formula & symmetry & theory & ρph(300 K) along the most conductive axis [micro-ohm cm] & ρ_max/ρ_min over crystal directions & electron-phonon resistivity at 77 K in the Ziman approximation [micro-ohm cm] & phonon-limited temperature coefficient of resistivity α (300 K) [% per K] & τ_Drude(300 K) [fs] & Drude plasma frequency ωp from PBEsol [eV] \\
\hline
HgRhSrH & P-6m2, #187 & DFT-PBEsol & 9.00 & 1.13 & 1.73 & 0.41 & 23.8 & 4.59 \\
HfSb2 & I4/mcm, #140 & DFT-PBEsol & 53.82 & 1.15 & 11.23 & 0.35 & 29.8 & 1.67 \\
La2Ni2I & Ama2 & DFT-PBEsol & 71.95 & 7.61 & 22.39 & 0.347 & 11.7 & 1.95 \\
1T-Ta2CS2 & P-3m1 & DFT-PBEsol & 30.94 & 16.76 & 7.16 & 0.38 & 7.0 & 3.95 \\